Calculated properties

formula, case, method, remark, mean harmonic wavenumber weighted by IR intensity [cm⁻¹], harmonic wavenumber ν̃ of the deuterated analogue (D instead of H) [cm⁻¹]
hydroxylated (101) face of α-cristobalite SiO2 with 4.9 OH nm⁻² present as single silanols, "band of the rock of CH3 bonded to C (mixed with the C-C stretch of CH3 bonded to C; the 2nd highest in wavenumber of 3 such; 5 modes per cell) at the reacting site after the step O-H* + Mo(NtBu)2(NMe2)2 → O-Mo(NtBu)2(NMe2)* + HNMe2, A_cell = 1.6 nm²", r2SCAN+rVV10, such values missed their lab check in r2SCAN+rVV10; the product may have lower forms, 949, 730